ωB97X-D3(BJ) predicts that the transition state of the gas-phase ligand exchange Co(EtCp)2 + AlH3 → CoH(EtCp) + AlH2(EtCp) (doublet path, step 2 of 2) has an imaginary frequency ν‡ (absolute value) of 166 cm-1, a d(Co–Al) of the additional bond between the reactants of 2.37 Å, a Mayer bond order for the additional inter-reactant Co-Al bond of 0.44, a d(Co–H) of the additional bond between the reactants of 1.96 Å, a Mayer bond order for the additional inter-reactant Co-H bond of 0.23 and a Σq_Hirshfeld (atoms of reactant 1) of 0.03 e.

DFT (PBEsol) gives ZrO2:Sn (Pca2₁, Sn on 6.25% of cation sites) (single-domain (111) epitaxial film at 0% in-plane biaxial strain, single Zr30Sn2O64 SQS, 1 ∥ long axis, 3 ∥ polarization defined relative to the fluorite phase) (remark: not checked against measurements) a piezoelectric stress coefficient e33 of -1.92 C m⁻², a piezoelectric stress coefficient e31 of -2.20 C m⁻², a piezoelectric stress coefficient e32 of -2.02 C m⁻², a piezoelectric stress coefficient e15 of -0.35 C m⁻² and a piezoelectric stress coefficient e24 of 0.66 C m⁻².

HSE06 hybrid DFT predicts that arsenic incorporated on the silicon sublattice next to sulfur incorporated on the oxygen sublattice in α-quartz SiO2 [P3_221] (charge 0, spin 1/2, about C1 symmetry, nucleus: As with 3 O at 1.75 to 1.79 Å and 1 S at 2.34 Å, part of the defect, 2.34 Å from the atom with the most spin) (remark: the isotropic part lacks core polarization; in a test radical the isotropic part was over 25% off the all-electron value) has a ⁷⁵As principal hyperfine coupling constant of smallest magnitude of 3253 MHz, an arsenic-75 hyperfine tensor eigenvalue with the middle absolute value of 3314 MHz and a principal HFCC A(⁷⁵As), greatest in magnitude of 3479 MHz.

one-shot HSE06 on r2SCAN+rVV10 orbitals and geometries gives a freestanding (100)-oriented ZrO2 thin film 6 cation layers thick, cut from the ferroelectric orthorhombic Pca2_1 phase (Ps ∥ c, clean 1×2 surface supercell, 1 Ba_Zr and 1 V_O per 51 Å² cell, placed in the central layers) (remark: not checked against measurements) an E_sol per Ba (rocksalt BaO → monoclinic ZrO2) of 1.545 eV per Ba.

LDA on r2SCAN+rVV10 geometries predicts that a short-circuited TiN(111)/Hf0.5Zr0.5O2(001)/TiN(111) capacitor with a polar Pca2_1 film and Ti-terminated electrodes (NaCl-type TiN strained onto a cation-ordered film of 8 cation planes, sharp-interface monodomain model, polarization relative to the cubic CaF₂-type structure) (remark: the same calculation in r2SCAN+rVV10 missed its lab check; includes any change in the interface's bonding) has an electron barrier change ΔΦ_n upon polarization switching (away from the electrode minus toward it) of 0.46 eV.

optB88-vdW on rev-vdW-DF2 geometries gives an ordered monolayer of the carboxylic acid C7H5F9O2 (R-COOH → RCOO* + ½ H2, R = 1H,1H,2H,2H-perfluorohexyl) on bare Mo(110) surface (areal density 3.58 nm⁻², 1-molecule supercell) (remark: not checked against measurements; noisy by about 0.05 eV) a surface work function prior to functionalisation of 4.85 eV.

r2SCAN meta-GGA gives an O atom (neighbours Ga at 1.87 Å (which has 4 O), Zn at 1.91 Å (4 O), Zn at 2.02 Å (5 O); 2.56 Å from the defect) at an O vacancy with one H 2.5 Å away (charge -1; as H on metal; the missing O was bonded to 1 Ga and 3 Zn; the metals nearest to the vacant site are Ga at 1.6 Å, Zn at 1.6 Å, Zn at 1.7 Å, Zn at 2.5 Å and Ga at 3.2 Å) in amorphous Ga-Zn oxide (Ga:Zn = 1:5) (remark: such values missed their lab check; a learned potential made the glass; metals trap two of the electrons, and in HSE06 such forms are almost never as stable as charge +1) a C_Q(¹⁷O) of 5.48 MHz and an EFG asymmetry parameter η of 0.55.

r2SCAN meta-GGA gives carbon on the silicon site next to gallium incorporated on the silicon sublattice in 4H-SiC (4H polytype, charge -1, Cs symmetry, local vibrational mode: the 2nd highest of 4, mostly of atoms other than the defect's C, in a phonon gap) (remark: its lab check passed, but had no case like this) a wave number within the harmonic approximation of 698 cm-1.

r2SCAN meta-GGA predicts that a Zn atom (bonded to 4 O; 2.46 Å from the defect) at an O vacancy holding one H (charge -1; as H on metal; the missing O was bonded to 1 Ga and 2 Zn; nearest metals Zn at 1.4 Å, Ga at 1.8 Å, Zn at 2.0 Å, Zn at 3.4 Å and In at 3.6 Å) in non-crystalline In–Ga–Zn oxide with [In]:[Ga]:[Zn] = 1:1:4 (remark: such values missed their lab check; a learned potential made the glass; it may ionize in a larger cell; metals trap two of the electrons, and in HSE06 such forms are almost never as stable as charge +1) has a ⁶⁷Zn quadrupolar coupling constant C_Q of -14.4 MHz and an EFG asymmetry parameter η of 0.21.

HSE06-D3//r2SCAN+rVV10 predicts that hexafluoroacetylacetone (enol) adsorbed on Si(100)-(2×1), with one F on each dimer atom (coverage 0.85 per nm², intact) (remark: not checked against measurements; at best metastable, as a reacted form is lower in r2SCAN+rVV10) has an adsorption energy (negative if bound) of -0.39 eV.

optB86b-vdW on r2SCAN geometries predicts that Cd migration by the vacancy mechanism in Ta [Im-3m] (on Ta's site, paired with a vacancy of Ta) (remark: not checked against measurements) has a 3D migration barrier of 0.90 eV, a maximum saddle-point energy of the dopant-moving jumps, with the lowest dopant–vacancy pair as zero of 0.67 eV and an impurity–vacancy binding energy (positive if attractive) of 0.29 eV.

HSE06 hybrid DFT gives technetium incorporated on the gallium sublattice in beta-Ga2O3 [C2/m] (charge +2, spin 1, on the Ga site with 6 O at a mean 2.00 Å, about C1 symmetry, nucleus: Ga with 6 O at 1.91 to 2.18 Å, 3.17 Å from the atom with the most spin) (remark: the isotropic part lacks core polarization) a ⁶⁹Ga principal hyperfine coupling constant (smallest in magnitude) of 28.1 MHz, a gallium-69 hyperfine parameter along the principal axis of second-strongest coupling of 28.3 MHz and a ⁶⁹Ga A-tensor eigenvalue of largest magnitude of 32.7 MHz.

DD-r2SCAN + one-dimensional multiphonon theory with HSE06 coupling gives an oxygen interstitial in HfO2 [Pca2_1] (spin magnetic moments of 1 and 0 μB in charge states +1 and 0, respectively) (remark: one charge is never the lowest (negative U); the carrier changes its orbital on the way; from an extrapolated curve; such values missed their lab check badly, and real capture can be far faster) a hole-capture cross section of the 0 charge state at 300 K, direct multiphonon process of 9.5e-16 cm².

transition-state theory on RPBE with r2SCAN+rVV10's prefactor predicts that an isolated Al adatom at the A-type step (square microfacet) of Os(0001) (remark: the same calculation in r2SCAN+rVV10 missed its lab check on barriers; only a scale, as the barrier is under 3 kT) has a rate constant k(250 °C) per path for descent of the step by hopping of 3.8e+11 s⁻¹ and a rate constant k(400 °C) per path for descent of the step by hopping of 6.4e+11 s⁻¹.

PBEsol + non-self-consistent spin-orbit coupling on rescaled r2SCAN geometries predicts that a free-standing 0.37 nm thick (10-10) film of NbSi2 [P6222] (5 atomic layers, both faces Si-terminated and cut 0.66 Å above the next Si layer, 300 K, current along [0001]) (remark: not checked against measurements) has a width-normalised Sharvin conductance G_Sh/W of 1.84 G₀/nm, a specific ballistic conductance G_b/A of 0.388 ×10¹⁵ S/m², a ballistic conductance per unit area relative to bulk of 1.11 and a bulk-normalized conductivity (CRTA, same τ as bulk) of 1.22.

LAK on r2SCAN geometries gives an O atom (bonded to 1 In, 1 Ga and 1 Zn; 2.80 Å from the defect) at an O vacancy holding two H (charge 0; as two H on metals; the missing O was bonded to 3 In; nearest metals In at 2.1 Å, In at 2.2 Å, In at 2.2 Å, In at 3.0 Å and In at 3.4 Å) in non-crystalline In–Ga–Zn oxide with [In]:[Ga]:[Zn] = 4:1:1 (remark: such values missed their lab check; a learned potential made the glass) a C_Q(¹⁷O) of 4.19 MHz.